Simulation summary

1. (101)-oriented α-cristobalite SiO2 with a single-silanol surface concentration of 4.9 × 10¹⁴ cm⁻², surface O atom (bonded to Si, and to Si of the adsorbate; level with the adsorbate-free surface's top heavy atom) beside the adsorbed product of the step O-Si(SiCl3)Cl2* + NH3 → O-Si(SiCl3)Cl(NH2)* + HCl (earlier: Si2Cl6 binds at O-H and loses Cl as HCl; SiCl3 = trichlorosilyl), at a coverage of 0.61/nm²: PBEsol ΔSCF on r2SCAN+rVV10 geometries (remark: its lab check passed, but had no case like this; the product may have lower forms) oxygen 1s ionisation energy referred to the adsorbate-free surface's vacuum level after calibration against a single measured line 538.07 eV, XPS chemical shift of O 1s from the substrate component 0.13 eV